Calculated properties

- C15H15BrN4 (P21/m): r²SCAN+rVV10 hole effective mass along c 4.6 m₀, hole effective mass along the b axis 12 m₀, mh* (⊥ bc plane) 14 m₀
- Ga2Nb4C (#227): r²SCAN elastic constant C11 381 GPa, elastic constant C12 116 GPa, elastic constant C44 98.2 GPa